Simulation summary

crystal & space group & theory & result \\
\hline
rhombohedral Ag$_{3}$Li$_{3}$Sn$_{2}$ & R3m & DFT-r2SCAN & net magnetization 0.0 μB per atom \\
quadruple perovskite Cu$_{3}$Fe$_{4}$O$_{12}$Sr & - & DFT-r2SCAN & crystal density 5.97 g/cm3; formation energy with respect to competing phases 11 meV/atom; cohesive energy (E$_{coh}$) 4.76 eV/atom; DOS at E$_{F}$ 0.14 per eV per atom \\